[r2SCAN+rVV10] amorphous SiO2 with 4.1 OH per nm², band of the skeletal bend at N bonded to two C and Hf (mixed with the skeletal bend at Hf bonded to N and three O; one mode per cell) at the reacting site after the step (O)2Hf(NEtMe)2* + H2O → (O)2Hf(NEtMe)(OH)* + HNEtMe (earlier: Hf(NEtMe)4 binds at O-H and loses NEtMe as HNEtMe, then the grafted group loses NEtMe as HNEtMe to another O-H), 1.5 nm² cell (remark: not checked against measurements; one small patch, and a learned potential made the glass; the product may have lower forms): infrared intensity (per cell, field normal to the surface) = 0.0 km/mol